third transition state in the aqueous cleavage of the Si-N bond of Si(NH2)2(OH)-NH2 (a cluster model of silicon nitride) by acid hydrolysis with H3O⁺, 3 further explicit waters, etchant at 1 mol/L, associative path; at this point: Si-N breaks | B3LYP-D4/C-PCM | distance between the central Si and the leaving N: 2.934 Å | imaginary frequency magnitude: 126 cm^-1
the second transition state in the aqueous cleavage of the Si-N bond of Si(NH2)3-NH2 (a cluster model of silicon nitride) by HO2⁻ (keeping its O-O bond), 3 further explicit waters, etchant at 1 mol/L, associative path; at this point: H transfer | B3LYP-D4/C-PCM | distance between the central Si and the leaving N: 1.771 Å | imaginary frequency magnitude: 1053 cm^-1
the intermediate in the aqueous cleavage of the Si-N bond of Si(OH)3-NHSi(OH)3 (a cluster model of silicon nitride) by H3PO4, 3 further explicit waters, etchant at 1 mol/L, associative path; at this point: adduct | B3LYP-D4/C-PCM | distance between the central Si and the leaving N: 2.033 Å
second TS of Si-N bond scission by the OH⁻ ion in aqueous solution (Si(NH₂)₂F-NHSiH₃ cluster model of silicon nitride), no further explicit waters, etchant at 1 mol/L, associative path; at this point: Si-N breaks and H transfer | B3LYP-D4/C-PCM | distance between the central Si and the leaving N: 2.645 Å | imaginary frequency magnitude: 193 cm^-1
fifth transition state in the aqueous cleavage of the Si-N bond of Si(NH2)F2-NHSiH3 (a cluster model of silicon nitride) by HF with H3O⁺, 3 further explicit waters, etchant at 1 mol/L, its parts already together, associative path; at this point: Si-N breaks | B3LYP-D4/C-PCM | distance between the central Si and the leaving N: 3.135 Å | imaginary frequency magnitude: 109 cm^-1
second transition state in the aqueous cleavage of the Si-N bond of Si(NH2)2-NH in the ring Si(NH2)2NH(SiH2NH) (a cluster model of silicon nitride) by HF2⁻, 3 further explicit waters, etchant at 1 mol/L, associative path; at this point: Si-N breaks | B3LYP-D4/C-PCM | distance between the central Si and the leaving N: 2.380 Å | imaginary frequency magnitude: 83 cm^-1
first transition state in the aqueous cleavage of the Si-N bond of Si(NH2)F2-N(SiH3)2 (a cluster model of silicon nitride) by F⁻, 3 further explicit waters, etchant at 1 mol/L, associative path; at this point: Si-F forms | B3LYP-D4/C-PCM | distance between the central Si and the leaving N: 1.700 Å | imaginary frequency magnitude: 42 cm^-1 | internuclear distance of the nascent Si–F bond: 3.180 Å | ∠(forming bond, bond to LG): 79 °
the first intermediate in the aqueous cleavage of the Si-N bond of Si(NH2)2(OH)-NHSiH3 (a cluster model of silicon nitride) by HF with HCl, 3 further explicit waters, etchant at 1 mol/L, its parts already together, associative path; at this point: adduct | B3LYP-D4/C-PCM | distance between the central Si and the leaving N: 1.710 Å | Si-F bond length (entering group): 1.701 Å | entering group–reaction centre–leaving group bond angle: 92 °
second transition state in the aqueous cleavage of the Si-N bond of Si(NHSiH3)3-NH2 (a cluster model of silicon nitride) by water (helped by NH4⁺), 3 further explicit waters, etchant at 1 mol/L, associative path; at this point: Si-N breaks | B3LYP-D4/C-PCM | distance between the central Si and the leaving N: 2.482 Å | imaginary frequency magnitude: 107 cm^-1
second intermediate in the aqueous cleavage of the Si-N bond of Si(SiH3)(NH2)2-NHSiH3 (a cluster model of silicon-rich nitride) by HF, 3 further explicit waters, etchant at 1 mol/L, associative path; at this point: adduct | B3LYP-D4/C-PCM | distance between the central Si and the leaving N: 1.717 Å | Si-F bond length (entering group): 1.738 Å | entering group–reaction centre–leaving group bond angle: 91 °
SiH₃-NHSiH₃(aq), before any attack on the bond shown by the dash | B3LYP-D4/C-PCM | distance between the central Si and the leaving N: 1.728 Å
second transition state in the aqueous cleavage of the Si-N bond of Si(OPO(OH)2)(OH)2-NHSiH3 (a cluster model of nitride in phosphoric acid) by HF, 3 further explicit waters, etchant at 1 mol/L, associative path; at this point: Si-N breaks | B3LYP-D4/C-PCM | distance between the central Si and the leaving N: 2.671 Å | imaginary frequency magnitude: 62 cm^-1
fifth transition state in the aqueous cleavage of the Si-N bond of Si(NH2)2F-NHSiH3 (a cluster model of silicon nitride) by acid hydrolysis with H3O⁺, 6 further explicit waters, etchant at 1 mol/L, associative path; at this point: H transfer | B3LYP-D4/C-PCM | distance between the central Si and the leaving N: 1.806 Å | imaginary frequency magnitude: 459 cm^-1
first intermediate in the aqueous cleavage of the Si-N bond of SiF3-N(SiH3)2 (a cluster model of silicon nitride) by water (helped by F⁻), 3 further explicit waters, etchant at 1 mol/L, associative path; at this point: adduct | B3LYP-D4/C-PCM | distance between the central Si and the leaving N: 1.733 Å
first intermediate in the aqueous cleavage of the Si-N bond of Si(NH2)2-NH in the ring Si(NH2)2NH(SiH2NH)2 (a cluster model of silicon nitride) by OH⁻, 3 further explicit waters, etchant at 1 mol/L, associative path; at this point: adduct | B3LYP-D4/C-PCM | distance between the central Si and the leaving N: 1.877 Å | Si-O bond length (entering group): 1.841 Å | entering group–reaction centre–leaving group bond angle: 178 °
intermediate minimum along the reaction coordinate for Si–N scission by HF in the water-solvated SiBN model cluster Si(OH)₃-NHBH₂, 3 further explicit waters, etchant at 1 mol/L, associative path; at this point: adduct | B3LYP-D4/C-PCM | distance between the central Si and the leaving N: 1.770 Å | Si-F bond length (entering group): 1.746 Å | entering group–reaction centre–leaving group bond angle: 89 °